Computed values

Compound	Case	Functional	Remark	Result
CF3 on an a-HfO2 surface with an OH density of 6.7 nm⁻²	associative (non-dissociative) adsorption at 0.84 nm⁻²	r2SCAN+rVV10	one small patch, and a learned potential made the glass	Bader net charge on the adsorbed molecule or its fragments 0.49 e; adsorption-induced vacuum level shift 0.21 eV; absolute Hirshfeld spin moment of the adsorbate 0.00 Bohr magnetons
the gas-phase dissociative electron attachment e⁻ + SnHI → SnI + H⁻	-	ωB97M-V//ωB97X-D3(BJ)	not checked against measurements	thermochemical threshold Eth(0 K) 1.70 eV